DFT (r2SCAN) gives the S_{O}-Sn_{Si} associate in alpha-quartz silica (overall spin moment 0 μB when the defect charge is 0, 1 μB when it is -1) (remark: such energies were too low in their lab check) a vertical optical transition energy for electron ionization at q = -1 of 3.23 eV and a vertical emission energy for radiative hole capture at charge state -1 of 3.38 eV. rev-vdW-DF2 gives the band of the Ru-C stretch of CH bonded to two C and Ru (mixed with the skeletal bend at CH bonded to two C and Ru; one mode per cell) at the reacting site after the step Ru(chd)(CO)3 → Ru(chd)(CO)2* + CO (chd = 1,3-cyclohexadiene) on β-phase Si₃N₄ (0001) surface with areal densities of 6.0 NH₂/nm² and 6.0 NH/nm² (lateral cell size 1.5 nm²) (remark: such values missed their lab check in r2SCAN+rVV10; the product may have lower forms) an ω_harm of 434 cm-1. hybrid DFT (HSE06) gives the Hf_{Al}-Nᵢ associate in aluminum nitride (charge +1, spin 1/2, about C1 symmetry, nucleus: Al with 4 N at 1.86 to 1.89 Å, 5.21 Å from the atom with the most spin) (remark: the isotropic part lacks core polarization) an isotropic hyperfine parameter a for ²⁷Al of 5.88 MHz and a ²⁷Al anisotropic hyperfine constant b (A∥ = a + 2b) of 0.84 MHz. transition-state theory on RPBE with r²SCAN+rVV10's prefactor gives one Sn adatom at the triangular-microfaceted B step of the Ag(111) surface (remark: the same calculation in r2SCAN+rVV10 missed its lab check on barriers; the adatom is metastable, as it's lower once it enters or rearranges the surface; the prefactor is assumed, and may be tenfold off; only a scale, as the barrier is under 3 kT) a per-path rate constant for interlayer exchange down the step at 25 °C of 1.3e+12 s⁻¹, a per-path rate constant for interlayer exchange down the step at 100 °C of 1.3e+12 s⁻¹, a per-path rate constant for interlayer exchange down the step at 250 °C of 1.3e+12 s⁻¹ and a per-path rate constant for interlayer exchange down the step at 400 °C of 1.3e+12 s⁻¹.